Relaxed structures from a DFT study of the reaction N-SiH2(NEt2)* + N2H4 → N-SiH2(NHNH2)* + HNEt2 (co-reactant's ligand exchange; following N-H* + SiH2(NEt2)2 → N-SiH2(NEt2)* + HNEt2; the grafted Si is bonded to one NH of the surface) on β-Si3N4(0001) with 6.0 NH2 and 6.0 NH per nm²

They can include metastable forms, forms that only their symmetry keeps from distorting, and reference structures, such as a clean host or a free molecule. Many lattices were held, and may come from another functional. Learned potentials proposed many of the starting structures, and made any amorphous part.

A slab (4 C, 60 H, 72 N and 46 Si atoms), relaxed in r2SCAN+rVV10 with the first 60 atoms held:
182
Lattice="13.1581 0 0 -6.5791 11.3953 0 0 0 27.5" pbc="T T F"
H 10.907 0.976 6
H 6.859 1.361 6
H 1.971 1.461 6
H 4.328 4.775 6
H 0.28 5.159 6
H 8.55 5.26 6
H -2.251 8.573 6
H 6.859 8.958 6
H 1.971 9.058 6
H 4.546 1.866 6.36
H -0.657 2.727 6.36
H 9.268 3.005 6.359
H -2.033 5.664 6.36
H 5.922 6.525 6.36
H 2.69 6.803 6.359
H 4.546 9.463 6.36
H -0.657 10.323 6.36
H -3.89 10.602 6.359
N 8.772 0 7.197
Si 10.487 0.212 7.197
Si 7.731 1.378 7.197
Si 1.52 2.207 7.197
N -0.203 2.392 7.197
N 4.609 2.426 7.197
N 8.752 2.779 7.197
N 2.193 3.798 7.197
Si 3.908 4.011 7.197
Si 1.152 5.177 7.197
Si 8.099 6.006 7.197
N -1.97 6.225 7.197
N 6.376 6.19 7.197
N 2.173 6.577 7.197
N -4.386 7.597 7.197
Si -2.672 7.809 7.197
Si 7.731 8.975 7.197
Si 1.52 9.804 7.197
N -0.203 9.989 7.197
N 4.609 10.023 7.197
N -4.406 10.375 7.197
N 4.386 0 8.649
N 10.985 1.02 8.649
N 1.97 1.372 8.649
N 6.782 1.406 8.649
Si 5.059 1.591 8.649
Si -1.152 2.42 8.649
Si 9.251 3.586 8.649
N -2.193 3.798 8.649
N 4.406 4.818 8.649
N 0.203 5.205 8.649
N 8.549 5.171 8.649
Si -1.52 5.39 8.649
Si 5.427 6.218 8.649
Si 2.672 7.384 8.649
N 4.386 7.597 8.649
N -2.173 8.617 8.649
N 1.97 8.969 8.649
N 6.782 9.003 8.649
Si 5.059 9.188 8.649
Si -1.152 10.017 8.649
Si -3.908 11.183 8.649
Si 10.492 0.202 10.101
Si 7.739 1.389 10.102
Si 1.505 2.209 10.102
N -0.219 2.392 10.095
N 4.619 2.414 10.095
N 8.76 2.791 10.094
N 2.192 3.8 10.128
Si 3.913 3.999 10.101
Si 1.158 5.189 10.103
Si 8.085 6.006 10.102
N -1.964 6.211 10.093
N 6.361 6.193 10.094
N 2.182 6.591 10.096
N -4.386 7.596 10.131
Si -2.666 7.797 10.1
Si 7.739 8.987 10.101
Si 1.505 9.802 10.104
N -0.22 9.986 10.094
N 4.617 10.011 10.094
N -4.399 10.389 10.095
N 2.193 11.393 10.133
N 4.383 0 11.644
N 10.991 1.004 11.554
N 1.951 1.377 11.554
N 6.797 1.416 11.554
Si 5.078 1.585 11.555
Si -1.16 2.409 11.559
Si 9.245 3.6 11.557
N 10.964 3.797 11.647
N 4.413 4.804 11.554
N 0.214 5.225 11.556
N 8.525 5.173 11.557
Si -1.507 5.384 11.554
Si 5.417 6.208 11.554
Si 2.67 7.399 11.557
N 4.388 7.6 11.65
N -2.171 8.599 11.555
N 1.945 8.969 11.564
N 6.796 9.016 11.555
Si 5.078 9.186 11.551
Si -1.168 10.006 11.552
Si -3.915 11.201 11.557
N -0.154 2.421 12.941
N 4.571 2.449 12.936
N 8.75 2.724 12.938
N -2.037 6.245 12.929
N 6.415 6.22 12.941
N 2.195 6.511 12.943
N -0.165 10.027 12.932
N 4.568 10.058 12.931
N -4.411 10.328 12.942
Si 10.476 0.235 13.018
Si 7.721 1.363 13.022
Si 1.542 2.211 13.019
Si 3.901 4.018 13.011
Si 1.141 5.154 13.022
Si 8.111 6.007 13.019
Si -2.691 7.821 13.014
Si 7.721 8.965 13.02
Si 1.525 9.816 13.021
N 2.199 3.799 13.157
N 8.763 7.598 13.184
N 2.196 11.393 13.183
H 4.154 1.816 13.619
H 9.509 2.672 13.62
H -0.478 3.108 13.626
H -2.462 5.611 13.608
H 2.978 6.411 13.593
H 6.081 6.908 13.618
H 4.229 9.417 13.642
H -3.662 10.297 13.634
H -0.505 10.717 13.605
H 1.789 7.933 14.317
N 10.911 1.152 14.416
N 6.736 1.271 14.431
N 2.124 1.409 14.432
N 0.141 5.103 14.422
N 8.672 5.173 14.425
N -2.229 8.712 14.423
N 1.954 8.933 14.446
N 6.716 8.895 14.429
H 11.891 1.374 14.531
N 4.346 4.881 14.453
H 5.336 5.095 14.515
H -0.57 5.823 14.468
H -1.235 8.882 14.519
H 1.799 0.476 14.643
H 6.084 2.016 14.626
H 8.371 4.216 14.552
H 6.091 9.673 14.594
H 10.508 0.795 15.273
H 7.228 0.946 15.255
H 2.181 2 15.252
H 4.051 4.335 15.263
H 0.678 5.083 15.288
H 8.611 5.702 15.284
H -2.615 8.338 15.281
H 7.218 8.65 15.273
H -0.335 10.223 15.84
Si 2.528 9.403 15.974
H 3.853 10.083 15.96
H 2.887 5.732 16.118
H 2.731 8.128 16.734
H 8.932 1.774 16.818
N 2.241 5.325 16.791
N 1.503 10.534 16.785
C 0.06 10.302 16.857
N 2.697 3.993 17.067
H 0.025 8.155 17.172
H -0.415 11.194 17.285
H 1.889 3.453 17.357
H 7.37 1.673 17.637
H 2.254 5.912 17.621
C 8.43 1.418 17.723
H -1.424 8.993 17.743
C -0.335 9.067 17.659
H 3.366 3.974 17.833
C 2.051 11.311 17.894
H 3.124 11.102 17.975
H 8.836 1.965 18.579
H 0.081 9.096 18.67
H 1.608 10.984 18.848

A slab (4 C, 56 H, 70 N and 46 Si atoms), relaxed in r2SCAN+rVV10 with the first 60 atoms held:
176
Lattice="13.1581 0 0 -6.5791 11.3953 0 0 0 27.5" pbc="T T F"
H 10.907 0.976 6
H 6.859 1.361 6
H 1.971 1.461 6
H 4.328 4.775 6
H 0.28 5.159 6
H 8.55 5.26 6
H -2.251 8.573 6
H 6.859 8.958 6
H 1.971 9.058 6
H 4.546 1.866 6.36
H -0.657 2.727 6.36
H 9.268 3.005 6.359
H -2.033 5.664 6.36
H 5.922 6.525 6.36
H 2.69 6.803 6.359
H 4.546 9.463 6.36
H -0.657 10.323 6.36
H -3.89 10.602 6.359
N 8.772 0 7.197
Si 10.487 0.212 7.197
Si 7.731 1.378 7.197
Si 1.52 2.207 7.197
N -0.203 2.392 7.197
N 4.609 2.426 7.197
N 8.752 2.779 7.197
N 2.193 3.798 7.197
Si 3.908 4.011 7.197
Si 1.152 5.177 7.197
Si 8.099 6.006 7.197
N -1.97 6.225 7.197
N 6.376 6.19 7.197
N 2.173 6.577 7.197
N -4.386 7.597 7.197
Si -2.672 7.809 7.197
Si 7.731 8.975 7.197
Si 1.52 9.804 7.197
N -0.203 9.989 7.197
N 4.609 10.023 7.197
N -4.406 10.375 7.197
N 4.386 0 8.649
N 10.985 1.02 8.649
N 1.97 1.372 8.649
N 6.782 1.406 8.649
Si 5.059 1.591 8.649
Si -1.152 2.42 8.649
Si 9.251 3.586 8.649
N -2.193 3.798 8.649
N 4.406 4.818 8.649
N 0.203 5.205 8.649
N 8.549 5.171 8.649
Si -1.52 5.39 8.649
Si 5.427 6.218 8.649
Si 2.672 7.384 8.649
N 4.386 7.597 8.649
N -2.173 8.617 8.649
N 1.97 8.969 8.649
N 6.782 9.003 8.649
Si 5.059 9.188 8.649
Si -1.152 10.017 8.649
Si -3.908 11.183 8.649
Si 10.492 0.2 10.102
Si 7.738 1.389 10.102
Si 1.505 2.208 10.102
N -0.219 2.392 10.095
N 4.616 2.413 10.095
N 8.76 2.792 10.094
N 2.193 3.799 10.132
Si 3.914 3.998 10.101
Si 1.159 5.189 10.101
Si 8.086 6.007 10.101
N -1.961 6.212 10.094
N 6.361 6.19 10.094
N 2.183 6.589 10.094
N -4.386 7.597 10.132
Si -2.664 7.798 10.102
Si 7.739 8.987 10.101
Si 1.505 9.803 10.103
N -0.22 9.989 10.094
N 4.617 10.01 10.094
N -4.4 10.39 10.094
N 2.193 11.393 10.131
N 4.383 0.001 11.644
N 10.992 1.002 11.555
N 1.95 1.376 11.556
N 6.794 1.422 11.555
Si 5.076 1.586 11.555
Si -1.163 2.408 11.557
Si 9.246 3.602 11.556
N -2.193 3.798 11.647
N 4.413 4.799 11.556
N 0.216 5.223 11.557
N 8.532 5.175 11.555
Si -1.505 5.386 11.556
Si 5.419 6.205 11.555
Si 2.671 7.4 11.553
N 4.389 7.597 11.647
N -2.168 8.6 11.555
N 1.945 8.968 11.56
N 6.796 9.017 11.556
Si 5.078 9.185 11.554
Si -1.165 10.008 11.554
Si -3.914 11.199 11.556
N -0.158 2.42 12.939
N 4.567 2.448 12.941
N 8.752 2.728 12.938
N 6.423 6.22 12.938
N -2.018 6.251 12.937
N 2.199 6.508 12.94
N -0.162 10.028 12.933
N 4.563 10.051 12.934
N -4.405 10.323 12.939
Si 10.475 0.23 13.019
Si 7.722 1.366 13.018
Si 1.536 2.206 13.02
Si 3.901 4.017 13.016
Si 1.146 5.155 13.017
Si 8.118 6.008 13.019
Si -2.681 7.824 13.018
Si 7.724 8.961 13.019
Si 1.531 9.817 13.021
N 8.771 0.004 13.167
N 2.196 3.795 13.18
N -4.385 7.598 13.181
H 4.148 1.814 13.623
H 9.51 2.678 13.62
H -0.5 3.093 13.626
H -2.44 5.618 13.619
H 2.997 6.386 13.57
H 6.089 6.908 13.615
H 4.174 9.413 13.626
H -3.645 10.276 13.62
H -0.506 10.7 13.621
H 1.904 7.932 14.239
N 10.907 1.125 14.429
N 6.732 1.288 14.433
N 2.1 1.376 14.426
N 4.336 4.933 14.419
N 0.145 5.098 14.422
N 8.681 5.176 14.424
N -2.236 8.724 14.424
N 2.016 8.935 14.416
N 6.72 8.886 14.424
H 5.316 5.149 14.543
H -0.527 5.846 14.539
H 1.789 0.423 14.559
H 11.886 1.328 14.578
H 6.071 2.037 14.585
H 8.374 4.222 14.557
H -1.253 8.92 14.563
H 6.062 9.639 14.575
H 10.453 0.813 15.278
H 7.242 1.058 15.277
H 2.03 1.911 15.282
H 3.917 4.603 15.279
H 0.646 4.918 15.283
H 8.622 5.709 15.282
H -2.673 8.406 15.279
H 7.207 8.647 15.278
Si 2.24 9.374 16.055
H 2.17 10.854 16.164
H 2.506 6.542 16.284
H 3.578 8.92 16.515
H -0.161 10.421 16.7
H 0.089 6.94 16.87
H -1.029 8.946 17.08
N 1.064 8.781 17.166
C 2.152 6.54 17.321
C -0.158 9.555 17.373
C 0.894 7.372 17.494
H 1.948 5.503 17.601
H 2.965 6.91 17.951
H 0.552 7.28 18.535
C -0.329 10.033 18.809
H -1.273 10.572 18.929
H 0.49 10.702 19.087
H -0.33 9.194 19.51

A slab (49 H, 71 N and 46 Si atoms), relaxed in r2SCAN+rVV10 with the first 60 atoms held:
166
Lattice="13.1581 0 0 -6.5791 11.3953 0 0 0 27.5" pbc="T T F"
H 10.907 0.976 6
H 6.859 1.361 6
H 1.971 1.461 6
H 4.328 4.775 6
H 0.28 5.159 6
H 8.55 5.26 6
H -2.251 8.573 6
H 6.859 8.958 6
H 1.971 9.058 6
H 4.546 1.866 6.36
H -0.657 2.727 6.36
H 9.269 3.005 6.359
H -2.033 5.664 6.36
H 5.922 6.525 6.36
H 2.689 6.803 6.359
H 4.546 9.463 6.36
H -0.657 10.323 6.36
H -3.89 10.602 6.359
N 8.772 0 7.197
Si 10.487 0.212 7.197
Si 7.731 1.379 7.197
Si 1.52 2.207 7.197
N -0.203 2.392 7.197
N 4.609 2.426 7.197
N 8.752 2.779 7.197
N 2.193 3.798 7.197
Si 3.908 4.011 7.197
Si 1.152 5.177 7.197
Si 8.099 6.006 7.197
N -1.97 6.225 7.197
N 6.376 6.191 7.197
N 2.173 6.577 7.197
N -4.386 7.597 7.197
Si -2.672 7.809 7.197
Si 7.731 8.975 7.197
Si 1.52 9.804 7.197
N -0.203 9.989 7.197
N 4.609 10.023 7.197
N -4.406 10.375 7.197
N 4.386 0 8.649
N 10.985 1.02 8.649
N 1.97 1.372 8.649
N 6.783 1.406 8.649
Si 5.059 1.591 8.649
Si -1.152 2.42 8.649
Si 9.251 3.586 8.649
N -2.193 3.799 8.649
N 4.406 4.818 8.649
N 0.203 5.205 8.649
N 8.549 5.171 8.649
Si -1.52 5.389 8.649
Si 5.427 6.218 8.649
Si 2.672 7.384 8.649
N 4.386 7.597 8.649
N -2.173 8.617 8.649
N 1.97 8.969 8.649
N 6.782 9.003 8.649
Si 5.059 9.188 8.649
Si -1.152 10.017 8.649
Si -3.908 11.183 8.649
Si 10.493 0.201 10.101
Si 7.739 1.389 10.101
Si 1.506 2.208 10.101
N -0.219 2.392 10.095
N 4.617 2.413 10.095
N 8.761 2.791 10.094
N 2.193 3.798 10.131
Si 3.914 3.998 10.101
Si 1.159 5.189 10.101
Si 8.086 6.007 10.101
N -1.962 6.212 10.094
N 6.361 6.19 10.094
N 2.182 6.59 10.094
N -4.387 7.597 10.131
Si -2.666 7.797 10.102
Si 7.739 8.987 10.101
Si 1.506 9.803 10.103
N -0.219 9.988 10.094
N 4.617 10.01 10.094
N -4.4 10.39 10.094
N 2.194 11.393 10.132
N 4.385 0 11.646
N 10.99 1.003 11.555
N 1.952 1.376 11.555
N 6.795 1.416 11.552
Si 5.077 1.586 11.556
Si -1.163 2.409 11.557
Si 9.245 3.6 11.557
N -2.194 3.799 11.649
N 4.412 4.801 11.555
N 0.216 5.22 11.556
N 8.532 5.174 11.554
Si -1.505 5.387 11.557
Si 5.419 6.205 11.555
Si 2.67 7.4 11.553
N 4.388 7.597 11.648
N -2.171 8.602 11.554
N 1.95 8.97 11.559
N 6.794 9.017 11.554
Si 5.076 9.185 11.554
Si -1.165 10.005 11.554
Si -3.912 11.199 11.555
N -0.155 2.423 12.938
N 4.572 2.454 12.937
N 8.748 2.724 12.937
N 6.424 6.219 12.937
N -2.013 6.256 12.938
N 2.192 6.511 12.938
N -0.16 10.014 12.931
N 4.561 10.053 12.935
N -4.407 10.324 12.938
Si 10.473 0.232 13.019
Si 7.717 1.362 13.019
Si 1.539 2.208 13.018
Si 3.901 4.02 13.016
Si 1.145 5.156 13.016
Si 8.12 6.009 13.016
Si -2.678 7.829 13.022
Si 7.724 8.96 13.016
Si 1.53 9.813 13.02
N 8.771 -0.001 13.18
N 2.197 3.796 13.18
N -4.386 7.599 13.177
H 4.179 1.822 13.634
H 9.505 2.673 13.62
H -0.493 3.104 13.62
H -2.429 5.624 13.624
H 2.979 6.41 13.583
H 6.087 6.902 13.616
H 4.187 9.414 13.633
H -3.643 10.269 13.614
H -0.521 10.648 13.642
H 1.833 7.929 14.29
N 10.91 1.14 14.421
N 6.731 1.294 14.436
N 2.099 1.374 14.427
N 4.337 4.934 14.418
N 0.146 5.098 14.424
N 8.683 5.176 14.422
N -2.266 8.727 14.436
N 2.001 8.927 14.426
N 6.72 8.892 14.424
H 1.783 0.419 14.544
H 11.891 1.352 14.547
H -0.515 5.853 14.548
H 6.136 2.089 14.627
H 8.38 4.221 14.555
H 5.316 5.148 14.551
H 6.074 9.657 14.57
H -1.301 8.921 14.674
H 7.257 0.987 15.249
H 10.491 0.795 15.276
H 1.997 1.904 15.283
H 3.898 4.629 15.277
H 0.654 4.914 15.28
H 8.629 5.71 15.279
H -2.772 8.426 15.259
H 7.219 8.669 15.275
Si 2.229 9.403 16.039
H -0.814 10.973 16.034
H 3.515 10.113 16.306
N -0.298 10.209 16.465
N 1.075 10.571 16.579
H 2.217 8.144 16.839
H 1.295 11.221 17.326
H -0.7 10.009 17.377

A slab (49 H, 71 N and 46 Si atoms), relaxed in r2SCAN+rVV10 with the first 60 atoms held:
166
Lattice="13.1581 0 0 -6.5791 11.3953 0 0 0 27.5" pbc="T T F"
H 10.907 0.976 6
H 6.859 1.361 6
H 1.971 1.461 6
H 4.328 4.775 6
H 0.28 5.159 6
H 8.55 5.26 6
H -2.251 8.573 6
H 6.859 8.958 6
H 1.971 9.058 6
H 4.546 1.866 6.36
H -0.657 2.727 6.36
H 9.269 3.005 6.359
H -2.033 5.664 6.36
H 5.922 6.525 6.36
H 2.689 6.803 6.359
H 4.546 9.463 6.36
H -0.657 10.323 6.36
H -3.89 10.602 6.359
N 8.772 0 7.197
Si 10.487 0.212 7.197
Si 7.731 1.379 7.197
Si 1.52 2.207 7.197
N -0.203 2.392 7.197
N 4.609 2.426 7.197
N 8.752 2.779 7.197
N 2.193 3.798 7.197
Si 3.908 4.011 7.197
Si 1.152 5.177 7.197
Si 8.099 6.006 7.197
N -1.97 6.225 7.197
N 6.376 6.191 7.197
N 2.173 6.577 7.197
N -4.386 7.597 7.197
Si -2.672 7.809 7.197
Si 7.731 8.975 7.197
Si 1.52 9.804 7.197
N -0.203 9.989 7.197
N 4.609 10.023 7.197
N -4.406 10.375 7.197
N 4.386 0 8.649
N 10.985 1.02 8.649
N 1.97 1.372 8.649
N 6.783 1.406 8.649
Si 5.059 1.591 8.649
Si -1.152 2.42 8.649
Si 9.251 3.586 8.649
N -2.193 3.799 8.649
N 4.406 4.818 8.649
N 0.203 5.205 8.649
N 8.549 5.171 8.649
Si -1.52 5.389 8.649
Si 5.427 6.218 8.649
Si 2.672 7.384 8.649
N 4.386 7.597 8.649
N -2.173 8.617 8.649
N 1.97 8.969 8.649
N 6.782 9.003 8.649
Si 5.059 9.188 8.649
Si -1.152 10.017 8.649
Si -3.908 11.183 8.649
Si 10.493 0.2 10.102
Si 7.739 1.389 10.102
Si 1.505 2.208 10.102
N -0.219 2.392 10.094
N 4.619 2.414 10.094
N 8.76 2.791 10.094
N 2.193 3.799 10.131
Si 3.915 3.998 10.101
Si 1.159 5.188 10.101
Si 8.086 6.006 10.102
N -1.962 6.211 10.094
N 6.361 6.191 10.094
N 2.182 6.59 10.093
N -4.386 7.597 10.132
Si -2.664 7.797 10.102
Si 7.739 8.987 10.101
Si 1.505 9.803 10.103
N -0.219 9.989 10.092
N 4.618 10.009 10.095
N -4.4 10.389 10.093
N 2.193 11.394 10.133
N 4.385 0.003 11.639
N 10.994 0.999 11.557
N 1.951 1.376 11.555
N 6.797 1.421 11.557
Si 5.079 1.587 11.555
Si -1.163 2.407 11.557
Si 9.245 3.6 11.557
N 10.964 3.797 11.646
N 4.414 4.8 11.555
N 0.214 5.219 11.555
N 8.529 5.173 11.557
Si -1.507 5.384 11.555
Si 5.419 6.207 11.555
Si 2.669 7.4 11.551
N 4.388 7.597 11.65
N -2.166 8.6 11.555
N 1.947 8.969 11.56
N 6.796 9.018 11.556
Si 5.077 9.185 11.555
Si -1.165 10.008 11.552
Si -3.91 11.2 11.552
N -0.155 2.425 12.937
N 4.568 2.449 12.94
N 8.755 2.722 12.938
N -2.02 6.249 12.936
N 6.424 6.224 12.937
N 2.192 6.504 12.929
N -0.163 10.032 12.929
N 4.561 10.049 12.938
N -4.396 10.322 12.934
Si 10.477 0.23 13.023
Si 7.724 1.361 13.023
Si 1.538 2.206 13.019
Si 3.9 4.018 13.013
Si 1.143 5.151 13.016
Si 8.12 6.007 13.021
Si -2.678 7.824 13.02
Si 7.732 8.962 13.013
Si 1.527 9.814 13.021
N 2.197 3.795 13.179
N -4.385 7.598 13.181
N 2.195 11.393 13.18
H 4.146 1.815 13.621
H 9.513 2.673 13.62
H -0.494 3.102 13.622
H -2.442 5.617 13.619
H 2.972 6.416 13.584
H 6.084 6.898 13.624
H 4.184 9.409 13.634
H -3.633 10.27 13.612
H -0.506 10.704 13.617
H 1.757 7.911 14.241
N 10.917 1.137 14.421
N 6.731 1.281 14.432
N 2.104 1.374 14.423
N 4.348 4.925 14.424
N 0.147 5.101 14.424
N 8.678 5.174 14.425
N -2.236 8.726 14.424
N 1.965 8.9 14.414
N 6.732 8.929 14.432
H 1.807 0.416 14.548
H 11.895 1.361 14.548
H 5.341 5.083 14.549
H -0.53 5.845 14.53
H 6.133 9.74 14.542
H 6.062 2.022 14.586
H 8.379 4.217 14.551
H -1.255 8.936 14.557
H 10.494 0.804 15.278
H 7.224 1.038 15.282
H 2.031 1.901 15.283
H 3.935 4.57 15.279
H 0.656 4.949 15.285
H 8.608 5.701 15.285
H -2.66 8.399 15.283
H 7.263 8.759 15.279
H 4.213 6.949 15.517
H 4.871 8.363 16.001
Si 2.171 9.258 16.066
H 2.864 10.581 16.136
N 4.337 7.56 16.324
N 3.041 7.964 16.787
H 0.934 9.362 16.894
H 2.953 7.783 17.776

A slab (49 H, 71 N and 46 Si atoms), relaxed in r2SCAN+rVV10 with the first 60 atoms held:
166
Lattice="13.1581 0 0 -6.5791 11.3953 0 0 0 27.5" pbc="T T F"
H 10.907 0.976 6
H 6.859 1.361 6
H 1.971 1.461 6
H 4.328 4.775 6
H 0.28 5.159 6
H 8.55 5.26 6
H -2.251 8.573 6
H 6.859 8.958 6
H 1.971 9.058 6
H 4.546 1.866 6.36
H -0.657 2.727 6.36
H 9.269 3.005 6.359
H -2.033 5.664 6.36
H 5.922 6.525 6.36
H 2.689 6.803 6.359
H 4.546 9.463 6.36
H -0.657 10.323 6.36
H -3.89 10.602 6.359
N 8.772 0 7.197
Si 10.487 0.212 7.197
Si 7.731 1.379 7.197
Si 1.52 2.207 7.197
N -0.203 2.392 7.197
N 4.609 2.426 7.197
N 8.752 2.779 7.197
N 2.193 3.798 7.197
Si 3.908 4.011 7.197
Si 1.152 5.177 7.197
Si 8.099 6.006 7.197
N -1.97 6.225 7.197
N 6.376 6.191 7.197
N 2.173 6.577 7.197
N -4.386 7.597 7.197
Si -2.672 7.809 7.197
Si 7.731 8.975 7.197
Si 1.52 9.804 7.197
N -0.203 9.989 7.197
N 4.609 10.023 7.197
N -4.406 10.375 7.197
N 4.386 0 8.649
N 10.985 1.02 8.649
N 1.97 1.372 8.649
N 6.783 1.406 8.649
Si 5.059 1.591 8.649
Si -1.152 2.42 8.649
Si 9.251 3.586 8.649
N -2.193 3.799 8.649
N 4.406 4.818 8.649
N 0.203 5.205 8.649
N 8.549 5.171 8.649
Si -1.52 5.389 8.649
Si 5.427 6.218 8.649
Si 2.672 7.384 8.649
N 4.386 7.597 8.649
N -2.173 8.617 8.649
N 1.97 8.969 8.649
N 6.782 9.003 8.649
Si 5.059 9.188 8.649
Si -1.152 10.017 8.649
Si -3.908 11.183 8.649
Si 10.492 0.201 10.101
Si 7.738 1.389 10.102
Si 1.505 2.208 10.101
N -0.219 2.392 10.094
N 4.619 2.414 10.095
N 8.76 2.791 10.094
N 2.193 3.799 10.131
Si 3.915 3.998 10.101
Si 1.159 5.189 10.101
Si 8.086 6.005 10.102
N -1.961 6.212 10.094
N 6.361 6.19 10.094
N 2.182 6.591 10.094
N -4.385 7.596 10.129
Si -2.664 7.797 10.101
Si 7.74 8.985 10.1
Si 1.505 9.803 10.103
N -0.219 9.989 10.092
N 4.618 10.01 10.094
N -4.4 10.389 10.093
N 2.193 11.393 10.132
N 4.383 0.004 11.642
N 10.985 1.006 11.553
N 1.951 1.376 11.555
N 6.797 1.418 11.557
Si 5.079 1.588 11.557
Si -1.163 2.408 11.556
Si 9.246 3.599 11.557
N -2.193 3.798 11.648
N 4.412 4.802 11.555
N 0.215 5.219 11.555
N 8.532 5.173 11.555
Si -1.506 5.385 11.555
Si 5.419 6.206 11.555
Si 2.669 7.4 11.554
N -2.168 8.601 11.553
N 1.947 8.97 11.561
N 6.798 9.011 11.554
Si 5.079 9.185 11.552
Si -1.167 10.009 11.551
Si -3.913 11.2 11.554
N 4.388 7.598 11.652
N -0.157 2.418 12.937
N 4.57 2.454 12.941
N 8.753 2.721 12.938
N 6.426 6.218 12.936
N -2.015 6.252 12.936
N 2.187 6.511 12.937
N -0.163 10.03 12.927
N 4.576 10.064 12.925
N -4.404 10.323 12.936
Si 10.479 0.234 13.02
Si 7.723 1.36 13.025
Si 1.537 2.206 13.018
Si 3.899 4.022 13.016
Si 1.143 5.153 13.016
Si 8.121 6.006 13.018
Si -2.679 7.826 13.018
Si 7.727 8.96 13.016
Si 1.527 9.813 13.021
N 2.195 3.795 13.179
N -4.384 7.597 13.179
N 2.197 11.39 13.186
H 4.152 1.82 13.624
H 9.509 2.676 13.624
H -0.5 3.09 13.625
H -2.435 5.62 13.619
H 2.97 6.415 13.588
H 6.087 6.898 13.618
H -3.644 10.275 13.617
H -0.507 10.698 13.617
H 4.279 9.448 13.675
H 1.736 7.919 14.285
N 10.908 1.136 14.429
N 6.729 1.279 14.431
N 2.107 1.377 14.422
N 4.334 4.941 14.419
N 0.144 5.094 14.423
N 8.682 5.175 14.423
N -2.238 8.729 14.422
N 1.937 8.911 14.434
N 6.731 8.902 14.434
H -0.527 5.84 14.549
H 1.805 0.421 14.557
H 11.891 1.329 14.568
H 6.07 2.025 14.599
H 8.377 4.221 14.56
H 5.318 5.133 14.552
H -1.257 8.931 14.561
H 6.131 9.7 14.604
H 10.479 0.775 15.272
H 7.21 0.995 15.275
H 2.048 1.911 15.28
H 3.901 4.622 15.276
H 0.64 4.895 15.281
H 8.631 5.709 15.281
H -2.674 8.413 15.279
H 7.247 8.678 15.278
H 4.645 8.527 15.665
Si 2.404 9.35 16.005
N 4.118 9.231 16.167
H 2.062 10.76 16.348
H 1.718 8.48 17.011
N 4.767 9.53 17.408
H 4.772 10.539 17.53
H 4.239 9.139 18.187
